crystal, space group, method, mean electron effective mass [m_e]
monoclinic SnHfSi₂O₈, Cm, r2SCAN, 0.43